Computed values

At the PET-OMat-S (machine-learned potential) level, Ti5WIn2 (space group I4/mmm) shows an E$_{form}$ of -0.15 eV per atom.
According to r²SCAN, O$_2$Ru$_2$S$_4$Sr (space group No. 5) (+2% isotropic strain within the (001) plane) has a volume of 19.2 Å3/atom.